DFT results

Rb4PCl (space group Pmn21), (100) surface, 5.3 Å film by DFT (PBE) -> ionization energy 0.39 eV
Bi2Sb2SeTe5, 2D form by DFT (PBE) -> ionization energy 5.15 eV
InGaP2 (space group P3m1), (11-20) surface, 4.0 Å film by r²SCAN+D3(BJ) -> ionization energy 5.87 eV
In2TeSe, 2D form by r²SCAN+D4 (remark: doubtful) -> ionization energy 5.84 eV
MnP2SnSe6, 2D form by HSE06 hybrid DFT -> ionization energy 5.46 eV
InGaZnO4 (space group R3m), (11-20) surface, 6.7 Å film by PBE0+D4 -> ionization energy 7.72 eV
tetragonal Rb5H4Cl(001) (space group I4/mmm), 6.2 Å film by PBE+D3(BJ) -> ionization energy 3.58 eV
trigonal SnGe5(11-20) (space group P3m1), 8.4 Å film, hydrogen-capped by rev-vdW-DF2 -> ionization energy 4.66 eV
GaAl2P3 (space group Imm2), (010) surface, 5.8 Å film by DFT (PBEsol) -> ionization energy 5.53 eV
α-PbO2-type germanium dioxide(010) (space group Pbcn), 10.8 Å film by PBE0@PBE -> ionization energy 9.51 eV
Ge2Si (space group C2/m), (100) surface, 18.0 Å film, hydrogen-capped by HSE06@PBE -> ionization energy 4.68 eV
Hf3TiS8, 2D form by HSE06 hybrid DFT -> ionization energy 6.83 eV
orthorhombic Al5PAs4(100) (space group Imm2), 4.0 Å film by DFT-LDA -> ionization energy 5.89 eV
monoclinic sodium hydroxide(010), 6.7 Å film by r2SCAN meta-GGA -> ionization energy 4.32 eV
monoclinic ZrSn2PtSe8 (space group P2/m), 2D form, 2 layers by DFT (PBEsol) -> ionization energy 5.81 eV
MgZnSe2 (space group P3m1), (11-20) surface, 6.2 Å film by HSE06@PBE -> ionization energy 6.57 eV